[r²SCAN] TaTi₇N₈ [No. 225], Ta/Ti site exchange, charge: 0: energy required to interchange two atoms on nearby lattice sites = 0.01 eV
[r²SCAN] YInO3 [P63cm], In and Y on each other's sites, charge: 0: energy required to interchange two atoms on nearby lattice sites = 1.07 eV
[r2SCAN+rVV10] NaSmTe2 [R-3m], Na and Sm on each other's sites, charge: 0: energy required to interchange two atoms on nearby lattice sites = 0.86 eV
[r2SCAN+rVV10] Pr₃CBr₅ [No. 2], Br/C site exchange, charge: 0 (remark: ends as another defect, in which an exchanged atom lies far from the site that it was given): energy required to interchange two atoms on nearby lattice sites = 4.15 eV
[r²SCAN] luzonite-type InGa3P4 [P-43m], Ga and In on each other's sites, charge: 0: energy required to interchange two atoms on nearby lattice sites = -0.13 eV
[r²SCAN] pyrite copper ditelluride, Cu/Te site exchange, charge: 0: energy required to interchange two atoms on nearby lattice sites = 1.28 eV
[r2SCAN+U] CuFeO₅P [No. 62], Cu/Fe site exchange, charge: 0: energy required to interchange two atoms on nearby lattice sites = 0.90 eV
[r²SCAN] MnZrSi [No. 62], Mn/Si site exchange, charge: 0: energy required to interchange two atoms on nearby lattice sites = 2.86 eV
[r2SCAN+rVV10] SnPbTe₂ [No. 123], Pb/Sn site exchange, charge: 0: energy required to interchange two atoms on nearby lattice sites = -0.03 eV
[r2SCAN+rVV10] NiPS₃ (nickel hexathiohypodiphosphate) [No. 12], P/S site exchange, charge: 0: energy required to interchange two atoms on nearby lattice sites = 3.25 eV
[r²SCAN] double perovskite WCaSr₂O₆ [No. 14], Ca/Sr site exchange, charge: 0: energy required to interchange two atoms on nearby lattice sites = 1.03 eV
[r²SCAN] Mg₂₃Ce₆As [No. 225], Ce/Mg site exchange, charge: 0: energy required to interchange two atoms on nearby lattice sites = 1.79 eV
[r²SCAN] V₆Cu₁₁O₂₆ [No. 2], Cu/V site exchange, charge: 0 (remark: ends as another defect, in which an exchanged atom lies far from the site that it was given): energy required to interchange two atoms on nearby lattice sites = 2.40 eV
[r²SCAN] ordered GaAs₀.₂₅P₀.₇₅ [No. 215], As/Ga site exchange, charge: 0: energy required to interchange two atoms on nearby lattice sites = 3.06 eV
[r²SCAN] 2H-carborundum [No. 186], C/Si site exchange, charge: 0: energy required to interchange two atoms on nearby lattice sites = 5.96 eV
[r²SCAN] MnLa₆Ge₂S₁₄ [No. 143], Ge/Mn site exchange, charge: 0: energy required to interchange two atoms on nearby lattice sites = 2.00 eV